Simulation summary

indium phosphide (F-43m), perfect 0° (screw) dislocation, Burgers vector 1/2⟨110⟩, line along ⟨110⟩, core structure: shuffle set, in the middle of a six-membered ring, dipole array with cores 20 Å apart
functional: HSE06 on r²SCAN geometries
remark: this method missed its lab check
energy of the highest occupied state above the bulk valence band maximum, for a bulk band gap of 1.36 eV: 0.16 eV
lowest unoccupied state above the bulk valence band maximum, for a bulk band gap of 1.36 eV: 1.15 eV